Calculated properties

With LDA, we obtain for CrSnO2 (P63/mmc, #194) ((11-20) in-plane biaxial strain of -0.75%) a magnetic moment of 0.7 μB per atom.
Calculations on D019 WCo3 ((10-10) in-plane biaxial strain of -1.5%) with optB88-vdW yield a magnetic moment of 0.2 μB per atom.
With rMS-RPBEl, we obtain for Rb2FeRuO6 (R3m, #160) a magnetic moment of 0.2 μB per atom.
With HLE17, we obtain for FeVF6 (Fm-3m, #225) (remark: not the ground state; doubtful: the cells may be in different spin or electronic states, so their differences needn't come from the stated change) a magnetic moment of 0.8 μB per atom.
With PBEsol, we obtain for Fe7Pt (Im-3m) (on the lattice of Fe7Ni) a magnetic moment of 2.1 μB per atom.
Calculations on Gd2Si2O7 (C2/m, #12) (at 5 GPa) with HSE06 yield a magnetic moment of 1.3 μB per atom.
Calculations on Mn6InGaC2 (Fm-3m, #225) with HISS yield a magnetic moment of 2.4 μB per atom.
With r2SCAN, we obtain for Sc2CoRu2Ir (C2/m, #12) a magnetic moment of 0.3 μB per atom.